Simulation summary

Crystal  Space group  System  Theory  Remark  Maximum zone-center phonon frequency (no LO-TO splitting) [1/cm]
PbZnTe2  P-4m2  on the lattice of HgZnTe2  MACE-MPA-0 (machine-learned potential)  without LO-TO splitting  217
rhombohedral La2NiTe  R-3m, #166  -  HSE03  without LO-TO splitting  141
hexagonal CaCdOS  P63mc, #186  -  r2SCAN+D4  without LO-TO splitting  559
Ba2ZrTiO6  Fm-3m  +1.5% uniaxial strain along [111]  GGA-PBEsol  without LO-TO splitting  769
hexagonal Al3PAs2  P63mc, #186  -  GGA-PBEsol  without LO-TO splitting  446
orthorhombic Ta3GeC  Cmcm, #63  -  GGA-PBEsol  without LO-TO splitting  737
trigonal Sr2CN2F2  P-3m1, #164  -  PET-MAD-S 1.6 (machine-learned potential)  without LO-TO splitting  2066
cubic CuPd2In  Fm-3m, #225  -  HSE06  without LO-TO splitting  182
trigonal Pt5S3Se5Te2  P3m1, #156  -  rVV10  without LO-TO splitting  283
HfZrSe3Te  P3m1  -2.25% uniaxial strain along [1-100]  rev-vdW-DF2  without LO-TO splitting  252
orthorhombic Ti3Co  Immm, #71  +3% shear strain between [100] and [001]  CHGNet 0.3.0 (machine-learned potential)  without LO-TO splitting  216
K2PdF3Br  Amm2  -  SevenNet-0 (machine-learned potential)  without LO-TO splitting  495